DFT results

rhombohedral HoAu3Al7 (01-12) surface in R-3c, terminated by Al over Al and AuAl; r²SCAN; WF: 4.00 eV
tetragonal NdNi2Sn2 (101) surface in P4/nmm, terminated by Nd over NiSn; r²SCAN; WF: 3.38 eV
orthorhombic Zr2Cr4Si5 (101) surface in Ibam, terminated by Si over Zr and Si; r²SCAN; WF: 4.06 eV
tetragonal RuIrPdPt (100) surface in P4mm, terminated by IrPt over RuPd; r²SCAN; WF: 4.91 eV
B11 ZrAg in P4/nmm, (101) surface, ending in Zr over Ag; r²SCAN; WF: 3.28 eV
V6CoGa in Pm-3, (111) surface, ending in 3 V over Co; r²SCAN; WF: 3.62 eV
orthorhombic MnFe2B4 (001) surface in Immm, terminated by Fe over B; r²SCAN; WF: 4.08 eV
tetragonal SrPd2GaAl (001) surface in P4/nmm, terminated by half a layer of Sr over Pd; r²SCAN; WF: 2.61 eV
hexagonal ZrFe6P4 (0001) surface in P-6m2, terminated by ZrFe3P over Fe3P3; r²SCAN; WF: 4.16 eV
MgPd2Cu in Fm-3m, (111) surface, ending in Mg over Pd; r²SCAN; WF: 3.27 eV
orthorhombic Zn5Al3 (010) surface in Cmmm, terminated by half a layer of Zn2Al2 over Zn3Al; r²SCAN; WF: 4.39 eV
Mn2NbAl in Fm-3m, (100) surface, ending in 2 Mn over NbAl; r²SCAN; WF: 3.71 eV